Calculated properties

compound  symmetry  case  functional  surface energy [J/m²]
Nb₅Sr₂O₉  P4/mmm  (001) surface  GGA-PBEsol  1.08